First-principles data

Crystal  Space group  Functional  Calculated band gap [eV]  experimental value
Ca2Ti5O12  P-1  r2SCAN  2.84  -
Cs₂NiAs₂  Cmcm, No. 63  TASK  0.84  -
CsKS₃  Cmc2₁, No. 36  r2SCAN+rVV10  1.47  -
TlBr  R3̄, No. 148  HSE06  2.87  TlBr (CsCl type, Pm-3m): band gap = 2.68 eV